Within RPBE on rescaled r²SCAN geometries, the substitutional-interstitial Mg-O pair (Mg on the Cu site) in Cu (Fm-3m, #225) (108-site supercell, 1.90 Å apart, sharing 4 host neighbours, O beside 5 Cu) (remark: not checked against measurements) is found to have a binding energy of the complex (positive if association is favoured) of 0.731 eV. The N_i–N_i defect pair in Al (Fm-3m, #225) (108-site supercell, 3.20 Å apart, sharing no host neighbours, each N beside 4 Al) was studied in DFT (r2SCAN) (remark: not checked against measurements; the interaction reaches far, so further shells and periodic images may matter), where its binding energy of the complex (positive if association is favoured) equals 0.186 eV.